First-principles data

## subsurface interstitial P under the TiN(100) surface, 1.4 P atoms/nm², most stable site 2.15 to 4.3 Å deep
RPBE on rescaled rev-vdW-DF2 geometries results
remark: the same calculation in rev-vdW-DF2 missed its lab check on pure metals; metastable, as a structure with a displaced host atom lies over 1 eV lower
energy change on absorbing one phosphorus atom from PH₃ gas, leaving 3/2 H₂ in the gas phase (negative if energy is released): 8.58 eV
energy difference ΔE with respect to P at the surface adsorption site: 8.31 eV

## Mo(111) with subsurface interstitial Cl, 1.9 Cl atoms/nm², most stable site 2.15 to 4.3 Å deep
RPBE on rescaled rev-vdW-DF2 geometries results
remark: the same calculation in rev-vdW-DF2 missed its lab check on pure metals
reaction energy for HCl(g) → Cl(absorbed) + ½ H₂(g) (negative if exothermic): 6.53 eV
energy difference ΔE with respect to Cl at the surface adsorption site: 8.21 eV

## subsurface interstitial S under the Si-terminated hexagonal MoSi2(10-11) surface, 1.4 S atoms/nm², most stable site 2.15 to 4.3 Å deep
RPBE on rescaled rev-vdW-DF2 geometries results
remark: the same calculation in rev-vdW-DF2 missed its lab check on pure metals; metastable, as a structure with a displaced host atom lies over 1 eV lower
energy change on absorbing S from H₂S(g) and releasing H₂(g) (negative if energetically favourable): 6.10 eV
energy difference ΔE with respect to S at the surface adsorption site: 7.26 eV

## subsurface B_i below the stepped Ir(211) surface, 1.4 B atoms/nm², most stable site up to 2.15 Å deep
BEEF-vdW on rescaled rev-vdW-DF2 geometries results
remark: the same calculation in rev-vdW-DF2 missed its lab check on pure metals
energy change on absorbing one boron atom from BH₃ gas, leaving 3/2 H₂ in the gas phase (negative if energy is released): -0.87 eV
energy difference ΔE with respect to B at the surface adsorption site: 1.03 eV

## Ta(110) with subsurface interstitial Cl, 1.6 Cl atoms/nm², most stable site up to 2.15 Å deep
RPBE on rescaled rev-vdW-DF2 geometries results
remark: the same calculation in rev-vdW-DF2 missed its lab check on pure metals; a host atom moved far off its site
reaction energy for HCl(g) → Cl(absorbed) + ½ H₂(g) (negative if exothermic): 2.99 eV
energy difference ΔE with respect to Cl at the surface adsorption site: 5.03 eV

## subsurface interstitial B under the stepped Ru(10-15) surface, 1.0 B atoms/nm², most stable site 2.15 to 4.3 Å deep
rev-vdW-DF2 results
remark: this method missed its lab check on pure metals
energy change on absorbing one boron atom from BH₃ gas, leaving 3/2 H₂ in the gas phase (negative if energy is released): -0.10 eV
energy difference ΔE with respect to B at the surface adsorption site: 1.75 eV

## subsurface interstitial F under the W(100) surface, 1.2 F atoms/nm², most stable site 2.15 to 4.3 Å deep
RPBE on rescaled rev-vdW-DF2 geometries results
remark: the same calculation in rev-vdW-DF2 missed its lab check on pure metals
reaction energy for HF(g) → F(absorbed) + ½ H₂(g) (negative if exothermic): 5.95 eV
energy difference ΔE with respect to F at the surface adsorption site: 7.56 eV

## interstitial boron just below the Ni/Si-terminated (010) surface of NiSi, axes b < a < c, 1.7 B atoms/nm², most stable site 2.15 to 4.3 Å deep
BEEF-vdW on rescaled rev-vdW-DF2 geometries results
remark: the same calculation in rev-vdW-DF2 missed its lab check on pure metals
energy change on absorbing one boron atom from BH₃ gas, leaving 3/2 H₂ in the gas phase (negative if energy is released): 0.77 eV
energy difference ΔE with respect to B at the surface adsorption site: 1.05 eV

## interstitial chlorine just below the scandium-terminated (010) surface of ScSi, axes c < a < b, 1.7 Cl atoms/nm², most stable site 2.15 to 4.3 Å deep
rev-vdW-DF2 results
remark: this method missed its lab check on pure metals; metastable, as a structure with a displaced host atom lies over 1 eV lower
reaction energy for HCl(g) → Cl(absorbed) + ½ H₂(g) (negative if exothermic): 1.69 eV
energy difference ΔE with respect to Cl at the surface adsorption site: 4.17 eV

## interstitial hydrogen just below the Si/Ti-terminated (0001) surface of Ti₅Si₃, 2.1 H atoms/nm², most stable site up to 2.15 Å deep
rev-vdW-DF2 results
remark: this method missed its lab check on pure metals
dissolution energy of hydrogen (reference: 0.5 H₂ gas, negative means exothermic): -0.58 eV
energy difference ΔE with respect to H at the surface adsorption site: 0.77 eV